First-principles data

* shorted MIM structure with nickel-terminated NiAl(001) plates and a (001)-oriented P4mm BaTiO3 insulator, 17 cation planes thick, ending in BaO, CsCl-type NiAl strained to fit the film, abrupt single-domain model: r²SCAN+rVV10 (remark: not checked against measurements) film-center-to-bulk ratio of out-of-plane polarization 93 %
* rock-salt MgO with 2 Be for Mg in 16 formula units, one quasi-random cell, (001) film at -1% biaxial strain, space group P1, pseudocubic axes a ≤ b, single domain at 0 K and fixed strain: DFT (LDA) (remark: not checked against measurements; r2SCAN+rVV10 misses the rise in permittivity seen in real (Be,Mg)O films) out-of-plane dielectric constant between fields of ±1 MV/cm 10.4, field-induced polarization perpendicular to the film at 1 MV/cm 0.83 μC/cm², stored energy density U (E = 1 MV/cm, out of plane) 0.41 J/cm³
* amorphous SiO2 with 4.1 OH per 100 Å² of surface, reaction [C4H10O3P]* + Ru(PhEt)(Et-chd) → [C4H10O3P]Ru(PhEt)* + Et-chd (Ru(PhEt)(Et-chd) = (1-ethyl-1,4-cyclohexadiene)(ethylbenzene)ruthenium) at a full inhibitor layer of butylphosphonic acid (bound by BuPO3H2 + OH* → PC4H10O3* + H2O; 3.4 per nm²), less one molecule per cell,, 1.45 nm² cell, gas at 10 Pa: transition-state theory on r²SCAN+rVV10 (remark: not checked against measurements; from a constrained structure, not a true saddle; one patch of a glass that a learned potential made; the constraint may raise the top; the products lie above the transition state; the slab has a lower form; with estimated vibrations) Arrhenius activation energy referenced to the adsorbed state at 250 °C 2.58 eV, log₁₀ of the Arrhenius prefactor for the surface reaction starting from the adsorbed state, in s⁻¹, at 250 °C 13.0, log k (base 10, k in s⁻¹) for the surface reaction from the adsorbed state at 250 °C -11.9, lg of the reactive collision probability at the surface at 250 °C -23.5
* two-atom system of uncharged B and Ca in free space, lowest electronic state found, relative to the separate atoms: scalar-relativistic r²SCAN (remark: not checked against measurements) interatomic potential at 0.8 Å 68.18 eV, interatomic potential at 0.9 Å 41.42 eV, interatomic potential at 1 Å 25.57 eV, interatomic potential at 1.1 Å 16.27 eV, interatomic potential at 1.2 Å 10.75 eV, interatomic potential at 1.3 Å 7.300 eV
* a-Ga-Zn-O (cation ratio Ga:Zn = 2:1), Zn atom (bonded to 4 O; to 5 O without the defect; 3.15 Å from the defect) at an O vacancy holding one H (charge -1; as H on metal; the missing O was bonded to 3 Ga; nearest metals Ga at 1.9 Å, Ga at 1.9 Å, Ga at 2.3 Å, Zn at 3.2 Å and Ga at 3.3 Å): LAK on r²SCAN geometries (remark: such values missed their lab check; a learned potential made the glass; metals trap two of the electrons, and in HSE06 such forms are almost never as stable as charge +1) C_Q(⁶⁷Zn) -22.3 MHz
* dissociative electron attachment to gas-phase IrH2F2 yielding IrH2F⁻ + F: B2GP-PLYP-D3(BJ)//ωB97X-D3(BJ) (remark: not checked against measurements) 0 K thermochemical threshold energy 1.75 eV
* the gas-phase dissociative ionization e⁻ + SiH(OMe)2 → Si(OMe)2 + H⁺ + 2 e⁻: ωB97M-V//ωB97X-D3(BJ) (remark: not checked against measurements) 0 K thermochemical threshold energy 15.00 eV
* reaction 3 Rh(CH2CHCH2)(CO)2(g) + 4/3 Si3H8(g) → Rh3Si4(s) + 3 CH3CHCH2(g) + 6 CO(g) + 23/6 H2(g): CCSD(T) with measured sublimation enthalpies and rev-vdW-DF2's formation energy of the solid heat of reaction at 298 K (ΔH) -6.52 eV